We ran DFT-PBEsol on the (110) surface of L10 PdNi [P4/mmm] (5.6 Å film) and found that its net magnetization is 0.58 Bohr magnetons per atom.
When the (10-10) surface of wurtzite AlAs [P63mc] (14.0 Å film) is calculated with DFT-PBE, the average nearest-neighbour interatomic distance is 2.451 Å, the film thickness (nucleus to nucleus) is 12.19 Å and the shortest interatomic distance is 2.375 Å.
We ran r²SCAN+D4 on N substituting for O (site 1 of 3) in ZnSe2O5 [Pbcn] (1 in 20) and found that its total spin moment per cell is 1 μ_B and its highest spin magnetic moment among all atomic sites is 0.472 μ_B.
We ran HSE06@PBE on a (11-20) slab of Cl2CsI [R-3m] (t_film = 12.0 Å) and found that its VBM depth below vacuum is 6.46 eV.
When a (10-10) slab of C2NbSi [P63mc] (t_film = 5.5 Å) is calculated with DFT-PBEsol, the surface formation energy is 1.78 J m-2.
We ran PET-OMat-S (machine-learned potential) on ZrNb3Si2C6 [P3m1] and found that its bulk modulus is 176 GPa.
We ran PBE+rVV10L on a neutral vacancy on the Hf sublattice in HfO4Ti [P21/m] (relative to the pure elements, supercell of 24 atoms) (remark: doubtful: it includes the strain energy of another functional's geometry) and found that its formation enthalpy is 16.89 eV.
We ran DFT-PBE on CuAu-ordered AsGa2Sb [P-4m2] and found that its isotropic shear modulus μ (Hill approximation) is 32.46 GPa, its VRH Young's modulus is 80.42 GPa, its energy of mixing ΔE_mix (reference states: GaSb and GaAs, both in space group F-43m) is 30.54 meV/atom, its Poisson's ratio (Voigt–Reuss–Hill average) is 0.239, its longitudinal sound speed in the polycrystalline material is 4.264 km/s and its polycrystalline transverse sound velocity is 2.498 km/s.
We ran HSE06@PBE on a (0001) slab of ε-In2S3 (t_film = 11.7 Å) and found that its VBM depth below vacuum is 7.40 eV.
When a (100) slab of CdHg4Se5 [I-4m2] (t_film = 8.9 Å) is calculated with DFT-PBE, the VBM depth below vacuum is 5.41 eV.
We ran DFT-PBEsol on S2Sb4SeTe3 [Cm] and found that its density is 5.989 g/cm³, its average nearest-neighbour interatomic distance is 2.707 Å, its unit-cell edge length a is 18.49 Å, its length of lattice vector b is 4.147 Å, its cell parameter along the c axis is 7.385 Å and its interaxial angle β in the conventional cell is 97.39 deg.
We ran PBE+D3(BJ) on a 2D slab of MoS5SeW2 [Cm] (1-layer slab) and found that its formation enthalpy is -0.82 eV per atom.
When a (11-20) slab of CNNbW [P3m1] (t_film = 4.4 Å) is calculated with BLYP (remark: doubtful: it includes the strain energy of another functional's geometry), the surface formation energy is 2.74 J m-2.
When Fe3Ni4 [R-3m] is calculated with DFT-PBEsol, the unit-cell edge length a is 2.470 Å and the cell parameter along the c axis is 42.59 Å.
When a sheet of Ga4Se3S [Cm] (1 layer) is calculated with r²SCAN+D3(BJ) (remark: doubtful), the electron affinity (EA) is 3.55 eV.
We ran PBE+D3(BJ) on a 2D slab of 3R-NbS2 (1-layer slab) and found that its E_vac − E_F is 6.04 eV.